First-principles data

Calculations on a Ga atom (bonded to 5 O; 3.47 Å from the defect) at an O vacancy holding two H (charge +2; as one H on metal and a hydroxyl; the missing O was bonded to 2 In, 1 Ga and 1 Zn; nearest metals Ga at 1.9 Å, Zn at 2.1 Å, In at 2.3 Å, In at 2.5 Å and Zn at 3.3 Å) in amorphous InGaZnO4 quenched at 3 K/ps with LAK on r2SCAN geometries (remark: such values missed their lab check; a learned potential made the glass) yield a nuclear quadrupole coupling constant C_Q of ⁷¹Ga of 13.0 MHz.